Computed values

## Ba16Cu31InO32 (space group C2/m), (010) surface
r²SCAN results
remark: may be polar
surface energy γ: 0.7 J m⁻²